Within r2SCAN meta-GGA, a complex of a hydrogen interstitial and a silicon substitutional on yttrium (H_i–Si_Y) in cubic Y2O3 [Ia-3] (charge +2, C1 symmetry, local vibrational mode: the 5th highest of 7) (remark: its lab check passed, but had no case like this) is found to have a harmonic wavenumber of 779 cm-1 and a harmonic wavenumber (³⁰Si in place of ²⁸Si at the defect's Si) of 768 cm-1. the gas-phase ligand exchange TiHCpCl2 + AlH3 → TiH2CpCl + AlH2Cl was studied in PW6B95-D3(BJ)//ωB97X-D3(BJ) (remark: not checked against measurements), where its reaction enthalpy at 298 K equals 31.0 kJ/mol. monoclinic P21/c HfO2 with 3.12% Mg substitution on the cation sublattice and, on the O sublattice, 1.56% charge-compensating plus 1.56% uncompensated vacancies (σ = 0, single SQS configuration, Hf31MgO62) was studied in DFT (PBEsol) (remark: not checked against measurements), where its energy relative to the polar Pca21 phase equals -53.0 meV per formula unit. an extra W atom in OSG (SiCOH) with a methyl group on every Si (charge q = +2, EF − E_VBM = Eg/2, mean of the per-cell minimum-energy sites) was studied in PBEsol on r2SCAN geometries (remark: not checked against measurements; the glass is a bond-switching model), where its solution energy (against bulk W) equals 7.73 eV and its solution energy (against a free W atom) equals -1.41 eV. SiF3N(CH3)2* dissociation to SiF2N(CH3)2* and F* on NiSi(010) with mixed Ni/Si termination (indexed with b < a < c) was studied in harmonic transition-state theory on optB88-vdW//rev-vdW-DF2 (remark: the same calculation in rev-vdW-DF2 missed its lab check on barriers), where its log10 of the forward rate constant in s⁻¹ (200 °C) equals 7.8, its log10 of the forward rate constant in s⁻¹ (300 °C) equals 8.4, its log10 of the forward rate constant in s⁻¹ (400 °C) equals 8.9, its log10 of the backward rate constant in s⁻¹ (300 °C, per site at unit coverages) equals -0.5 and its log10 of the reaction probability per collision from the gas (300 °C) equals -4.3. adsorbed Nb cluster of size n = 5 on Cu(100) (unreacted adsorbed state) was studied in DFT (PBEsol) (remark: the same calculation in r2SCAN+rVV10 missed its lab check), where its energy of the heaped or upright form less the flat-lying form equals 0.20 eV. Within HSE06 hybrid DFT, B interstitial defect near the interface between SiO2 and the underlying Si3N4 (1.1 Å into the amorphous Si3N4 from interface 2, bonded to 1 N + 2 O at charge +3, bonded to 1 N + 1 O + 1 Si at charge -1) (remark: one site in one model; a metastable level; the glass itself may hold the carrier; includes a wider rearrangement of the stack; its rebonding leaves an atom further out short of a bond; the defect moves or rebonds away from this site; this method missed its lab check; includes rebonding) is found to have a vertical level above valence band of amorphous Si3N4 (charge +2 to +1) of 3.07 eV, a relaxation energy after the vertical transition (charge +2 to +1) of 2.49 eV and a mass-weighted displacement ΔQ between the charge states (+2/+1) of 15.9 amu^½ Å. An O atom (in C5H2F5O2; bonded to H and C, and to Al of the surface; donating an H bond to O) of reacted hexafluoroacetylacetone (enol) (split into C5H2F5O2 (on Al and N) and F (on Al)) on pristine AlN(10-10) (at a coverage of 1.08/nm²) was studied in r2SCAN on r2SCAN+rVV10 geometries (remark: other products may be lower), where its Bader charge of O (ground state) equals -1.30 e, its Bader charge of O (with the core hole, counting its charge) equals -0.80 e and its adsorbate's gain of Bader electrons with the core hole (which overstates the charge transfer) equals 0.22. Within r2SCAN meta-GGA, an O atom (bonded to 2 In and 1 Zn; to 2 In and 2 Zn without the defect; 2.63 Å from the defect) at an O vacancy holding one H (charge +1; as H on metal; the missing O was bonded to 3 In and 2 Zn; nearest metals Zn at 1.9 Å, In at 2.1 Å, In at 2.5 Å, In at 2.7 Å and Zn at 2.7 Å) in amorphous oxide of In and Zn in the atomic ratio 1:2 (remark: not checked against measurements; a learned potential made the glass; without the cell's charged background, about 0.2 eV higher per unit of positive charge; with the core hole its sign may differ) is found to have an initial-state O 1s binding-energy shift (relative to its element's mean in the defect-free film) of -0.22 eV and an initial-state O 1s binding-energy shift (relative to the same atom without the defect) of -0.19 eV. Within a mean-field microkinetic model on RPBE//rev-vdW-DF2 (worse than guessing on published processes), thermal ALD of NiAl on Al/Ni-terminated NiAl(110) from Ni(dmap)2, then AlI3, then H2 (doses: 10 Pa for 2 s then 100 Pa for 10 s then 100 Pa for 10 s, with 5 s purges, dmap: 1-dimethylamino-2-propoxide) (remark: this model missed its lab check; growth from the precursor alone may be false; the model has no sink for the precursor's carbon, so any that stays limits growth; saturation is unsure, as dense layers rebuild the surface; no growth of NiAl; that may be false, as this functional puts deposition too far uphill) is found to have a net Al growth per cycle (400 °C) of 0.00 atoms/nm² and a net Ni growth per cycle (400 °C) of 0.00 atoms/nm². The band of the Si-O stretch of OH bonded to Si (mixed with the motion of the slab's own bonds; the higher in wavenumber of 2 such; 2 modes per cell) at the reacting site after the step Ru(chd)(CO)3 → Ru(chd)(CO)2* + CO (chd = 1,3-cyclohexadiene) on low-cristobalite SiO2(101) (single-silanol coverage: 4.9 nm⁻²) (1.6 nm² supercell) was studied in rev-vdW-DF2 (remark: not checked against measurements; the product may have lower forms), where its infrared intensity (per cell, field normal to the surface) equals 52 km/mol. Within harmonic transition-state theory on optB88-vdW//rev-vdW-DF2, the reaction Ti(CH3NCH2)(N(CH3)2)2(Cp)* → Ti(N(CH3)2)2(Cp)* + CH3NCH2* on Si/Ti-terminated C54-TiSi2(131) (axes a < b < c) (remark: the same calculation in rev-vdW-DF2 missed its lab check on barriers; a bond is so stretched that an adsorbate may be little more than its pieces; the barrier may be too low, as DFT didn't follow the whole path; an earlier saddle may be higher) is found to have a log10 of the forward rate constant in s⁻¹ (200 °C) of 8.8, a log10 of the forward rate constant in s⁻¹ (300 °C) of 9.4 and a log10 of the forward rate constant in s⁻¹ (400 °C) of 9.9. A complex of a fluorine interstitial and a lithium substitutional on zinc (F_i–Li_Zn) in InGaZnO4 [P2/m] (Ga and Zn ordered in rows, charge +1, spin 3/2, about C1 symmetry, nucleus: Zn with 4 O at 1.94 to 1.98 Å, 4.22 Å from the atom with the most spin) was studied in PBEsol on HSE06 geometries, where its quadrupole coupling eQVzz/h of ⁶⁷Zn equals -5.50 MHz and its net spin on the atom (in its Voronoi cell) equals 0.026 electrons. Within r2SCAN meta-GGA, an ordered substitutional alloy with Mg occupying 1/16 of the Ge sites in Ge [Fd-3m] (F-43m Ge15Mg simulation cell, zero net charge) (remark: good to about 1 Å³) is found to have a volume change per Mg atom (from the pure host) of 9.9 Å³. A complex of a manganese substitutional on gallium and a magnesium substitutional on gallium (Mn_Ga–Mg_Ga) in GaN (charge -1, spin 2, about Cs symmetry, nucleus: Ga with 4 N at 1.95 to 1.96 Å, 3.17 Å from the atom with the most spin, mean of 2 alike) was studied in HSE06 hybrid DFT (remark: the isotropic part lacks core polarization), where its principal ⁶⁹Ga hyperfine value (smallest in size) equals 7.99 MHz, its principal ⁶⁹Ga hyperfine value (middle in size) equals 8.20 MHz and its principal ⁶⁹Ga hyperfine value (largest in size) equals 10.1 MHz. BH3* → BH2* + H* on Mo(321) precovered with 6.3 I/nm² (1.11 nm² surface supercell) was studied in rev-vdW-DF2, where its B-H distance in the transition state (breaking bond) equals 1.70 Å, its magnitude of the transition state's imaginary frequency (rigid slab) equals 461 cm-1, its net Bader charge on the adsorbate in the transition state equals -0.91 e and its zero-point correction to the forward barrier equals -0.06 eV. One impact of a neutral 25 eV Xe atom on clean monoclinic HfO2(-111) surface (θ = 0° from the surface normal, impact parameter b = 0.80 Å (O, depth 1.2 Å) and 1.59 Å (Hf, depth 1.2 Å), T_slab = 0 K, depth = 0 at the topmost host atom, negative above) was studied in r2SCAN molecular dynamics (remark: one trajectory, not a mean), where its kinetic energy of the slab (at 60.2 fs) equals 4.84 eV, its kinetic energy of the slab (at 80.1 fs) equals 8.39 eV, its kinetic energy of the slab (at 163.8 fs) equals 5.62 eV, its kinetic energy of the slab (at 220.8 fs) equals 5.88 eV, its kinetic energy of the slab (at 247.8 fs) equals 5.55 eV and its kinetic energy of the slab (at 301.6 fs) equals 8.19 eV. Re5 adsorbed on single-layer 1T-HfS2 was studied in r2SCAN+rVV10 (remark: this method missed its lab check; reactions weren't searched for, so a lower one may exist), where its energy of a form that breaks surface bonds, relative to the lowest intact form equals -3.01 eV. A Zn atom (bonded to 4 O; to 5 O without the defect; 3.88 Å from the defect) at interstitial H (charge -1; as a hydroxyl; nearest metals Zn at 2.3 Å, Zn at 2.3 Å, Zn at 2.6 Å, In at 2.6 Å and In at 2.6 Å) in amorphous oxide of In and Zn in the atomic ratio 1:5 was studied in r2SCAN meta-GGA (remark: such values missed their lab check; a learned potential made the glass; metals trap two of the electrons, and in HSE06 such forms are almost never as stable as charge +1), where its quadrupole coupling C_Q of ⁶⁷Zn equals -20.7 MHz and its field-gradient asymmetry η equals 0.68. The band of the symmetric C-H stretch of CH3 bonded to three Ru (one mode per cell) at the reacting site after the step SiMe3* → SiMe2* + Me* (earlier: SiMe3(NMe2) dissociates at its bond to NMe2) on adsorbate-free Ru(0001) (1.0 nm² supercell) was studied in DFT (PBEsol) (remark: the product may have lower forms), where its mean length of the stretching bonds equals 1.133 Å. Within HISS, a selenium substitutional on oxygen (Se_O) in bixbyite In2O3 (spin-polarized, total moment 1 μB at charge state +1 and 0 μB at charge state 0) (remark: one charge is never the lowest (negative U); the host also self-traps holes; such barriers missed their lab check, and real ones can be far lower) is found to have a Marcus capture barrier (hole capture at charge 0) of 0.04 eV. An O atom (neighbours Ga at 1.88 Å (which has 4 O), Ga at 1.88 Å (5 O), In at 2.20 Å (5 O); 2.26 Å from the defect) at an O vacancy (charge +2; the missing O was bonded to 2 In and 2 Ga; nearest metals In at 2.0 Å, Ga at 2.3 Å, Ga at 2.4 Å, In at 2.5 Å and In at 3.5 Å) in amorphous In-Ga oxide (In:Ga = 1:2) was studied in r2SCAN ΔSCF (remark: not checked against measurements; a learned potential made the glass; without the cell's charged background, about 0.2 eV higher per unit of positive charge), where its core-level O 1s binding-energy shift (relative to its element's mean in the defect-free film) equals 0.19 eV. Within r2SCAN on HSE06 geometries, a palladium substitutional on aluminum (Pd_Al) in α-Al2O3 (defect charge -2, electron spin 1/2, point symmetry ~C1) is found to have a net spin on all the Al atoms of 0.00 electrons, a net spin on all the O atoms of 0.23 electrons and a net spin on all the Pd atoms of 0.77 electrons. Within r2SCAN ΔSCF on r2SCAN+rVV10 geometries, an O atom (in CHO2; bonded to C, and to La of the surface; accepting 3 H bonds from O) of reacted HCOOH (split into CHO2 (on La) and H (on O)) on hydroxylated hexagonal La2O3(0001) surface at a coverage of 10.0 OH nm⁻² (at a coverage of 0.83/nm²) (remark: its lab check passed, but had no case like this; one of several forms of this termination; the surface is metastable, as it has a lower form; the substrate's O line converged slowly; other products may be lower; a little less sure, as it converged slowly) is found to have a core-level O 1s binding-energy shift (relative to the substrate's own line) of 3.09 eV and a final-state (screening) part of the O 1s shift (relative to the substrate's own line) of 1.59 eV.